Calculations on Ti2Fe2Ir2SnAl (space group P-4m2) with PBEsol+DMFT yield a maximum long-time d-shell magnetic moment in the paramagnetic phase of 0.757 μ_B, a largest equal-time local magnetic moment of any d shell of 1.809 μ_B and a quasiparticle mass enhancement of 2.065. Calculations on orthorhombic Sc-Ni-Zn compound Sc2Ni2Zn (space group Immm) with PBEsol+DMFT yield a maximum long-time d-shell magnetic moment in the paramagnetic phase of 0.033 μ_B, a largest equal-time local magnetic moment of any d shell of 0.987 μ_B and a quasiparticle mass enhancement of 1.080. Calculations on trigonal tungsten molybdenum titanium telluride (W2MoTiTe8) (space group P3m1) with PBEsol+DMFT yield a maximum long-time d-shell magnetic moment in the paramagnetic phase of 0.095 μ_B, a largest equal-time local magnetic moment of any d shell of 1.793 μ_B and a quasiparticle mass enhancement of 1.121. Calculations on tetragonal Cr-Pt-Pb compound CrPt6Pb (space group P4/mmm) with PBEsol+DMFT yield a maximum long-time d-shell magnetic moment in the paramagnetic phase of 3.465 μ_B and a largest equal-time local magnetic moment of any d shell of 3.711 μ_B. With PBEsol+DMFT, we obtain for orthorhombic Co-Fe-Cu compound Co3Fe3Cu2 (space group Cmmm) a maximum long-time d-shell magnetic moment in the paramagnetic phase of 2.342 μ_B and a largest equal-time local magnetic moment of any d shell of 2.636 μ_B. With PBEsol+DMFT, we obtain for monoclinic Fe2TeSeS2 (space group Pm) a maximum long-time d-shell magnetic moment in the paramagnetic phase of 0.207 μ_B, a largest equal-time local magnetic moment of any d shell of 1.622 μ_B and a quasiparticle mass enhancement of 1.243. Calculations on tetragonal copper sulfide (Cu4S3) (space group I4_1/amd) with PBEsol+DMFT yield a maximum long-time d-shell magnetic moment in the paramagnetic phase of 0.022 μ_B, a largest equal-time local magnetic moment of any d shell of 0.354 μ_B and a quasiparticle mass enhancement of 1.002. With PBEsol+DMFT, we obtain for tetragonal Rh-Co compound Rh8Co (space group I4/mmm) (at 8 GPa) a maximum long-time d-shell magnetic moment in the paramagnetic phase of 0.626 μ_B, a largest equal-time local magnetic moment of any d shell of 1.657 μ_B and a quasiparticle mass enhancement of 1.339.